Simulation summary

1. H2O on CH2CHCH2-precovered Rh(111) (3.0 CH2CHCH2/nm²), cell cross-section 1.01 nm^2: RPBE//rev-vdW-DF2 (remark: the same calculation in rev-vdW-DF2 missed its lab check on clean surfaces) E_ads (negative if bound) 0.04 eV
2. I(ads) on Ru(0001) with an existing C2H5 coverage of 4.9 nm⁻², cell cross-section 1.02 nm^2: RPBE//rev-vdW-DF2 (remark: the same calculation in rev-vdW-DF2 missed its lab check on clean surfaces; the layer has a lower arrangement that the search missed; the search may have missed a lower arrangement of the layer) E_ads (negative if bound) -2.42 eV, ΔE_ads relative to the clean surface (positive = weaker adsorption) 0.56 eV
3. Al(N(CH3)2)3 adsorbed on Al/Ni-terminated NiAl(110) precovered with 3.0 CH2CHCH2 per nm², 1.64 nm² cell: r²SCAN+rVV10//rev-vdW-DF2 (remark: the same calculation in rev-vdW-DF2 missed its lab check on clean surfaces; the layer rearranges into a higher form than its reference, and a lower one may exist) E_ads (negative if bound) -1.62 eV, ΔE_ads relative to the clean surface (positive = weaker adsorption) 1.14 eV
4. N2H4 adsorption on fluorinated bixbyite Y2O3(111), bridging F coverage 3.1 nm⁻², molecular adsorbate, areal density 0.52 nm⁻²: ωB97M-V//r²SCAN+rVV10 (remark: not checked against measurements) adsorption energy E_ads (negative = exothermic) -1.44 eV
5. SiHCl3* on CoSi2(111) (Si-terminated) with 5.4 Co per nm² pre-adsorbed, cell cross-section 1.12 nm^2: RPBE//rev-vdW-DF2 (remark: the same calculation in rev-vdW-DF2 missed its lab check on clean surfaces; it may split as it lands) E_ads (negative if bound) 0.17 eV
6. SiH(NMe2)3 adsorbed on bare monoclinic HfO2(001), molecular adsorbate, areal density 0.95 nm⁻²: RPBE-D3//r²SCAN+rVV10 (remark: not checked against measurements; the surface is metastable, as it has a lower form; at best metastable, as a reacted form is lower in r2SCAN+rVV10; a bond of the surface opens) adsorption energy E_ads (negative = exothermic) -1.93 eV
7. Br adatom added to Al/Sc-terminated Al3Sc(111) precovered with Br at 8.6 nm⁻², cell cross-section 1.16 nm^2: rev-vdW-DF2 (remark: this method missed its lab check on clean surfaces) E_ads (negative if bound) -2.19 eV, ΔE_ads relative to the clean surface (positive = weaker adsorption) 1.37 eV
8. OH adsorbate on an InP(100)-(2×2) slab ending in P dimers that each hold one H atom, molecular adsorbate, areal density 0.72 nm⁻²: HSE06-D3//r²SCAN+rVV10 (remark: not checked against measurements; a bond of the surface opens) adsorption energy E_ads (negative = exothermic) -2.18 eV
9. N2H4 adsorbed on hydroxylated bixbyite In2O3(111) with 3.4 × 10¹⁴ bridging OH per cm², molecular adsorbate, areal density 0.56 nm⁻²: HSE06-D3//r²SCAN+rVV10 (remark: not checked against measurements) adsorption energy E_ads (negative = exothermic) -1.36 eV
10. Ir(EtCp)(cod) adsorbed on Ir(111) precovered with 3.7 CO per nm², 1.61 nm² cell, cod: 1,5-cyclooctadiene: RPBE//rev-vdW-DF2 (remark: the same calculation in rev-vdW-DF2 missed its lab check on clean surfaces) E_ads (negative if bound) 0.89 eV
11. MoO2Cl2 adsorbed on Mo(110) precovered with 7.1 CO per nm², 1.12 nm² cell: RPBE//rev-vdW-DF2 (remark: the same calculation in rev-vdW-DF2 missed its lab check on clean surfaces; it may split as it lands) E_ads (negative if bound) -1.09 eV, ΔE_ads relative to the clean surface (positive = weaker adsorption) 1.79 eV
12. SiH2Cl2 on clean sphalerite-structure ZnS(110), molecular adsorbate, areal density 0.82 nm⁻²: ωB97M-V//r²SCAN+rVV10 (remark: the same calculation in r2SCAN+rVV10 missed its lab check) adsorption energy E_ads (negative = exothermic) -0.67 eV
13. SiH3Cl adsorbed on Si-terminated TaSi2(10-12) precovered with 11.8 Si per nm², 1.53 nm² cell: r²SCAN+rVV10//rev-vdW-DF2 (remark: the same calculation in rev-vdW-DF2 missed its lab check on clean surfaces) E_ads (negative if bound) -0.42 eV
14. hexafluorobutadiene adsorbed on Si(100)-(2×1), with one F on each dimer atom, molecular adsorbate, areal density 0.85 nm⁻²: HSE06-D3//r²SCAN+rVV10 (remark: not checked against measurements; at best metastable, as a reacted form is lower in r2SCAN+rVV10) adsorption energy E_ads (negative = exothermic) -0.26 eV
15. SiH3CH3 on Si-terminated Mo3Si(110) with a preadsorbed PF3 density of 3.7 × 10¹⁴ cm⁻², cell cross-section 1.35 nm^2: optB88-vdW//rev-vdW-DF2 (remark: the same calculation in rev-vdW-DF2 missed its lab check on clean surfaces; the layer rearranges into a higher form than its reference, and a lower one may exist) E_ads (negative if bound) -0.89 eV, ΔE_ads relative to the clean surface (positive = weaker adsorption) 0.41 eV
16. SiH4 on Si-terminated NiSi2(111) with a preadsorbed PF3 density of 1.7 × 10¹⁴ cm⁻², cell cross-section 1.15 nm^2: r²SCAN+rVV10//rev-vdW-DF2 (remark: the same calculation in rev-vdW-DF2 missed its lab check on clean surfaces) E_ads (negative if bound) -0.23 eV, ΔE_ads relative to the clean surface (positive = weaker adsorption) -0.02 eV